DFT-r2SCAN predicts that $\mathrm{He_{i}}$ migration in intermetallic Ni$_{3}$Al [#221] (He surrounded by 1 Ni and 1 Al at the rate-determining saddle point for three-dimensional diffusion) (remark: run without spin, though r2SCAN would give the crystal moments) has a shortest He-Ni interatomic distance of 1.63 angstrom, a shortest He-Al interatomic distance of 1.68 angstrom, a shortest distance from He to any Al site of the undistorted host lattice of 1.24 angstrom and a He jump distance of 3.20 angstrom.